Simulation summary

## La4Ni3O10 (Cmce)
r2SCAN results
ΔH_f: -2.69 eV per atom